{"compound": "reaction Ru(C6H6)* + O* → Ru* + cyclo[CH(O)CHCHCHCHCH]* on Ru(10-11)", "method": "r2SCAN+rVV10//rev-vdW-DF2", "remark": "the same calculation in rev-vdW-DF2 missed its lab check; the saddle is only one stage's, and another may be higher; DFT didn't follow the whole path", "activation energy E_a (reference: reactants adsorbed separately) [eV]": 2.43}
{"compound": "the reaction Al(CH3)3* + MoO2Cl2* → Al(CH3)3Cl* + MoO2Cl* on Mo(110)", "method": "optB88-vdW//rev-vdW-DF2", "remark": "the same calculation in rev-vdW-DF2 missed its lab check; only an estimate, as no saddle converged", "activation energy E_a (reference: reactants adsorbed separately) [eV]": 0.91}